Compound; Case; Method; Remark; Relative energy (polar Pca2_1 film = 0) [meV per formula unit]
antipolar orthorhombic (Pbca) ZrO2 with Gd on 6.25% of the cation sites and compensating vacancies on 1.56% of the O sites; clamped to the polar phase's (001) plane at -1% biaxial strain, in its own lowest orientation, one quasi-random Zr30Gd2O63 cell; DFT (LDA); not checked against measurements; -9.8
P42/nmc tetragonal Hf0.5Zr0.5O2 containing 6.25% titanium on the metal sites; clamped to the polar phase's (111) plane at -3% biaxial strain, in its own lowest orientation, one quasi-random Hf15Zr15Ti2O64 cell; DFT-PBEsol; "the same calculation in r2SCAN+rVV10 missed its lab check; the tetragonal cell is distorted, and is tetragonal only on average"; -36.4
P42/nmc tetragonal HfO2 containing 6.25% cerium on the metal sites; clamped to the polar phase's (111) plane at +1% biaxial strain, in its own lowest orientation, one quasi-random Hf30Ce2O64 cell; DFT (LDA); "the same calculation in r2SCAN+rVV10 missed its lab check; the tetragonal cell is distorted, and is tetragonal only on average"; 51.7
Ca-doped antipolar orthorhombic Pbca Hf0.5Zr0.5O2 with 3.12% Ca on the cation sites and 1.56% charge-compensating O vacancies on the O sites; clamped to the polar phase's (111) plane at +1% biaxial strain, in its own lowest orientation, one quasi-random Zr16Hf15CaO63 cell; HSE06 on r2SCAN+rVV10 geometries; not checked against measurements; -4.3